Simulation summary

Compound & Theory & Remark & ΔE_diss(0 K) [eV] \\
\hline
gas-phase dissociation SiMe3Br⁺ → SiMe2Br⁺ + CH3 & ωB97M-V//ωB97X-D3(BJ) & not checked against measurements & 0.84 \\
anion fragmentation (GaH2(NH2)⁻ → GaH2 + NH2⁻, gas phase) & ωB97M-V//ωB97X-D3(BJ) & not checked against measurements; the ion is at best metastable & 3.11 \\
gas-phase dissociation AlMe(OH)2⁻ → AlMe(OH) + OH⁻ & ωB97M-V//ωB97X-D3(BJ) & not checked against measurements; the ion is at best metastable & 3.70 \\
gas-phase dissociation AlMe(O2CH)⁺ → AlMe⁺ + O2CH & ωB97M-V//ωB97X-D3(BJ) & not checked against measurements & 5.68 \\